interstitially incorporated O2 molecule in amorphous gallium-zinc oxide (Ga:Zn molar ratio of 1:2), charge -1, as a superoxide ion, with O bonded to Zn at 2.07 Å, Zn at 2.28 Å, and O bonded to Zn at 2.00 Å; r2SCAN (remark: a learned potential made the glass); bond distance R_O–O: 1.330 Å; highest harmonic LVM wavenumber of the defect in a rigid host: 1167 1/cm; average Bader effective charge of the O in question: -0.41 e